DFT results

Task: estimate the ωB97X-D3(BJ) result for the gas-phase reaction BBr2NH2 + NH3 → BBr(NH2)2 + HBr.
Answer: S(products) − S(reactants) at 298 K and 1 bar -4.3 J/(mol K) and reaction zero-point energy change ΔE_ZPE -6.2 kJ mol⁻¹

Task: estimate the ωB97X-D3(BJ) result for the gas-phase reaction Ti(OH)F3 + H2O → Ti(OH)2F2 + HF.
Answer: S(products) − S(reactants) at 298 K and 1 bar 3.9 J/(mol K) and reaction zero-point energy change ΔE_ZPE -4.2 kJ mol⁻¹

Task: estimate the ωB97X-D3(BJ) result for the vapor-phase ligand metathesis of WOF4 with In(CH3)3 giving WO(CH3)F3 and In(CH3)2F.
Answer: S(products) − S(reactants) at 298 K and 1 bar 4.0 J/(mol K) and reaction zero-point energy change ΔE_ZPE 2.8 kJ mol⁻¹

Task: estimate the ωB97X-D3(BJ) result for the gas-phase protolysis WH2Cp2 + (CH3)2NNH2 → WH(CH3N(CH3)NH)Cp2 + H2.
Answer: S(products) − S(reactants) at 298 K and 1 bar -58.3 J/(mol K) and reaction zero-point energy change ΔE_ZPE -21.7 kJ mol⁻¹

Task: estimate the ωB97X-D3(BJ) result for the gas-phase reaction SiH2Cl2 + CH3CH2OH → SiHCl2OCH2CH3 + H2.
Answer: S(products) − S(reactants) at 298 K and 1 bar -45.9 J/(mol K) and reaction zero-point energy change ΔE_ZPE -17.3 kJ mol⁻¹

Q: What does ωB97X-D3(BJ) give for the gas-phase protolysis Si(CH3)3(N(CH3)2) + PH3 → CH3Si(CH3)2PH2 + HN(CH3)2?
A: The S(products) − S(reactants) at 298 K and 1 bar is 20.5 J/(mol K) and the reaction zero-point energy change ΔE_ZPE is 10.3 kJ mol⁻¹.

Q: What does ωB97X-D3(BJ) give for the vapor-phase ligand metathesis of SiH2I2 with SiCl4 giving SiHClI2 and SiHCl3?
A: The S(products) − S(reactants) at 298 K and 1 bar is 19.2 J/(mol K) and the reaction zero-point energy change ΔE_ZPE is 1.3 kJ mol⁻¹.

Task: estimate the ωB97X-D3(BJ) result for the gas-phase protolysis SiF4 + CH3SH → SiF3SCH3 + HF.
Answer: S(products) − S(reactants) at 298 K and 1 bar -0.6 J/(mol K) and reaction zero-point energy change ΔE_ZPE -0.8 kJ mol⁻¹

Q: What does ωB97X-D3(BJ) give for the gas-phase OA reaction Rh(hfac)(CO) + SiH2Cl2 ⟶ RhH(SiHCl2)(hfac)(CO) (hfac: hexafluoroacetylacetonate)?
A: The S(products) − S(reactants) at 298 K and 1 bar is -178.2 J/(mol K) and the reaction zero-point energy change ΔE_ZPE is 5.3 kJ mol⁻¹.

Task: estimate the ωB97X-D3(BJ) result for the gas-phase reaction TaH2(CH3O)3 + H2 → TaH3(CH3O)2 + CH3OH.
Answer: S(products) − S(reactants) at 298 K and 1 bar 48.4 J/(mol K) and reaction zero-point energy change ΔE_ZPE 14.4 kJ mol⁻¹

Task: estimate the ωB97X-D3(BJ) result for the gas-phase oxidative addition Ru(acac)2(CO) + CH3OH → RuH(CH3O)(acac)2(CO) (acac: acetylacetonate) (remark: a species has a lower, rearranged form).
Answer: S(products) − S(reactants) at 298 K and 1 bar -175.4 J/(mol K) and reaction zero-point energy change ΔE_ZPE -0.9 kJ mol⁻¹

Task: estimate the ωB97X-D3(BJ) result for the gas-phase reaction Si(OCH3)(OH)3 + H2O → Si(OH)4 + CH3OH.
Answer: S(products) − S(reactants) at 298 K and 1 bar 1.1 J/(mol K) and reaction zero-point energy change ΔE_ZPE 3.9 kJ mol⁻¹